First-principles data

[DFT (LDA)] Sb2ScFeO6 (R3m) (remark: not the ground state): volume = 13.3 Å³/atom
[r2SCAN+D3(BJ)] chalcopyrite CuGaSe2 (I-42d), (110) surface, 8.0 Å film: surface energy = 0.59 J/m2
[DFT-PBEsol] Pb2SO5 (C2/m, no. 12): mean electron mass = 0.58 m_e
[PET-OMAD-S (machine-learned potential)] defect chalcopyrite CdIn2Se4: elastic constant C44 = 23.17 GPa
[DFT-PBEsol] Nb2HfO6 (P42/mnm, no. 136), (001) slab, 4.5-Å-thick slab: mean distance to the nearest neighbour = 1.927 Å, distance between the film's outermost nuclei = 2.926 Å, shortest distance between two atoms = 1.909 Å
[DFT-PBEsol] SnSi5C4Ge2 (P3m1), P substituting for Ge (3-fold site), 25% P: density of states within about 0.4 eV of the Fermi level = 0.236 states/eV per atom
[PBE+D3(BJ)] Na3LiS4 (P-6m2, no. 187), (11-20) slab, 8.6-Å-thick slab: calculated band gap = 1.35 eV
[WC] MnS2 (Pa-3, no. 205), (001) slab, 5.4-Å-thick slab (remark: doubtful: it includes the strain energy of another functional's geometry): surface energy = 1.01 J/m2
[DFT-PBE] Hf6ZrTiC2N6 (Pm), neutral C-on-N antisite (site 1 of 6), 32-atom cell, from the pure elements: defect formation energy = 1.23 eV
[AM05] B3P2As (I-4m2, no. 119), neutral B vacancy (V_B) (next to 4 P), 30-atom cell, μi = μi(pure element) (remark: doubtful: it includes the strain energy of another functional's geometry): defect formation energy = 3.77 eV
[HSE06@PBE] Sn3SSe5, ultrathin sheet: calculated band gap = 1.60 eV
[PET-OMat-S (machine-learned potential)] CdHgSTe (R3m, no. 160) (remark: without LO-TO splitting): top optical phonon = 241 cm-1